Calculated properties

AmCu₂LaO₆Sr (No. 107)
functional: r²SCAN
n-type DOS effective mass: 4.0 m_0
Nc at 300 K: 2e+20 cm⁻³
energy separation to the next conduction band of the same spin: 0.02 eV
hole effective mass: 4.9 m_0
m*_DOS,h: 5.3 m_0
effective density of states in the valence band at 300 K: 3.1e+20 cm⁻³

VWCrMn (F-43m)
functional: r²SCAN
spontaneous magnetization: 0.065 T
degree of spin polarisation at the Fermi energy: -17 %

GaHf₂Rh₃ (No. 164)
functional: r²SCAN
formation energy from the elements: -0.90 eV atom⁻¹

CsCaSb (P4/nmm)
functional: r²SCAN+rVV10
calculated bandgap energy: 2.03 eV

LaAuAl (P-6m2)
functional: r²SCAN
bare conduction-electron plasma energy Ep: 2.88 eV
lowest of the three principal unscreened plasma energies: 2.69 eV
lowest plasmon energy: 12.10 eV
plasmonic figure of merit −ε′/ε″ at 633 nm: 0.11
total solar absorptance of an opaque surface: 45 %
daylight transmittance of a 10 nm film: 30 %

Ni₆TaZn₅ (No. 65)
functional: r²SCAN
Im ε_inter at ħω = 0.5 eV: 45
Im ε_inter at ħω = 0.75 eV: 33
Im ε_inter at ħω = 1 eV: 33
Im ε_inter at ħω = 1.25 eV: 32
Im ε_inter at ħω = 1.5 eV: 36
Im ε_inter at ħω = 2 eV: 31

FeLaSi (No. 62)
functional: r²SCAN
formation energy from the elements: -0.39 eV atom⁻¹

NpBr3 (P63/m)
functional: r²SCAN+U
energy above the convex hull: 0.0 meV per atom
density: 6.42 g/cc
expt.: density 6.62 g/cm³ (α, hexagonal)